Calculated properties

orthorhombic Pd2NiTe2(0 1 0) [Ibam, no. 72], 22.5 Å thick
functional: HSE06
remark: doubtful: it includes the strain energy of another functional's geometry
specific surface energy: 0.17 J/m^2

AlB2-type TiB2 [P6/mmm]
functional: HSE06
remark: doubtful: it includes the strain energy of another functional's geometry
E_f: -1.16 eV per atom
observed: formation enthalpy = -77.4 kcal/mol (298 K, oxygen bomb calorimetry)